1. amorphous Ga-Zn oxide (Ga:Zn = 1:2), Zn atom (neighbours O at 1.85, 1.90 and 1.95 Å; nearest metal Zn at 2.87 Å; 2.6 Å from the defect) at an O vacancy (charge +2; the missing O was bonded to 2 Ga and 2 Zn; nearest metals Zn at 2.1 Å, Ga at 2.2 Å, Ga at 2.5 Å, Zn at 2.6 Å and Zn at 3.1 Å): HSE06 ΔSCF on r2SCAN geometries (remark: not checked against measurements; a learned potential made the glass; includes a lasting rearrangement of the glass; without the cell's charged background, about 0.2 eV higher per unit of positive charge) Zn 2p BE shift vs. mean Zn BE of the defect-free film 0.72 eV
2. pristine Au(111), ordered monolayer of the phosphonic acid C11H23O3P (R-PO(OH)2 → RPO3H* + ½ H2, R = undec-10-enyl), 4.58 molecules/nm², 1 per cell: BEEF-vdW on rev-vdW-DF2 geometries (remark: not checked against measurements; without the herringbone reconstruction) average reaction energy per adsorbate (uncoated surface and gas as reference, negative = favourable) -0.63 eV, bare-surface work function Φ_0 5.34 eV
3. aqueous conversion of [Bi(C2H7NO)(OH)(H2O)3]²⁺ (pentagonal pyramidal, singlet, ligand bound by 1 alcohol OH and 1 amine N, protonated at coordinated alcohol O) to [Bi(C2H6NO)(H2O)5]²⁺ (pentagonal bipyramidal, singlet, ligand bound by 1 alcohol O and 1 amine N), balanced by liquid water; ligand, in any protonation state: ethanolamine: LC-ωPBE-D3(BJ)/SMD//B3LYP-D4 with no outer waters (remark: not checked against measurements) ΔG⦵ at 25 °C 10.9 kJ mol⁻¹
4. hafnium zirconate [Pc, monoclinic], Sc_Hf-Si_Hf, polar orthorhombic phase, Hf and Zr in alternate (001) planes, charge -1, C1 symmetry, local vibrational mode: the 2nd highest of 3, mainly a stretch of O-Si: PBEsol at r2SCAN's lattice (remark: its lab check passed, but had no case like this; the structure may be metastable in r2SCAN) vibrational frequency in the harmonic approximation 816 cm⁻¹
5. the gas-phase protolysis SiH(N(CH3)2)3 + N2H4 → Si(N(CH3)2)3(NHNH2) + H2: transition-state theory with Eckart tunneling on ωB97M-V//ωB97X-D3(BJ) (remark: this method missed its lab check on rates) decadic logarithm of the reaction rate constant in cm³ per molecule per second at 100 °C in the high-pressure limit -35.8, decadic logarithm of the reaction rate constant in cm³ per molecule per second at 200 °C in the high-pressure limit -31.5, decadic logarithm of the reaction rate constant in cm³ per molecule per second at 300 °C in the high-pressure limit -28.7, decadic logarithm of the reaction rate constant in cm³ per molecule per second at 400 °C in the high-pressure limit -26.6
6. amorphous form of In2O3, In atom (bonded to 6 O; 3.66 Å from the defect) at an O vacancy (charge +2; the missing O was bonded to 4 In; nearest metals In at 2.3 Å, In at 2.5 Å, In at 2.5 Å, In at 2.7 Å and In at 3.7 Å): LAK on r2SCAN geometries (remark: such values missed their lab check, which had only other elements; a learned potential made the glass) ¹¹⁵In quadrupolar coupling constant C_Q 159 MHz
7. AlI adsorbed on Al-terminated NiAl(100): r2SCAN+rVV10//rev-vdW-DF2 (remark: the same calculation in rev-vdW-DF2 missed its lab check) adsorption energy E_ads (negative = bound) -3.18 eV, ΔE_f (vs. Al(s), HI(g), H2(g)) -2.32 eV
8. β-Si3N4 (10-10) surface without adsorbates, O atom (in C5H7O2; bonded to C, and to Si of the surface; one of 2 alike) of reacted acetylacetone (enol) (split into C5H7O2 (on Si) and H (on N)), 0.76 nm⁻² coverage: r2SCAN on r2SCAN+rVV10 geometries (remark: other products may be lower; less sure, as electrons probably drifted into a level that the hole pulls down) Bader atomic charge q(O) in the core-hole final state, hole charge counted -0.81 e, screening electrons gained by the adsorbate with the core hole (Bader count, which overstates charge transfer) 0.32